{"compound": "hexagonal ZrPt3", "system": "(0001) surface plane", "method": "RPBE", "RPBE-calculated oxygen adsorption energy ΔE_O* [eV]": 0.25, "DFT-RPBE CO adsorption energy [eV]": -1.25, "RPBE adsorption energy of O relative to that of CO [eV]": 1.50}
{"compound": "V5S8", "space_group": "C2/m", "system": "(11-1) surface", "method": "RPBE", "remark": "relaxed again into space group P-1", "RPBE-calculated oxygen adsorption energy ΔE_O* [eV]": 0.39, "DFT-RPBE CO adsorption energy [eV]": -0.44, "RPBE adsorption energy of O relative to that of CO [eV]": 0.82}
{"compound": "Pt2AgCd", "space_group": "R-3m, No. 166", "system": "(0001) surface plane", "method": "RPBE", "RPBE-calculated oxygen adsorption energy ΔE_O* [eV]": 1.89, "DFT-RPBE OH adsorption energy [eV]": 0.82, "RPBE adsorption energy of O relative to that of OH [eV]": 1.07}
{"compound": "CsTa14Si14N35", "space_group": "P-6, No. 174", "system": "(0001) surface plane", "method": "RPBE", "RPBE-calculated oxygen adsorption energy ΔE_O* [eV]": 1.50}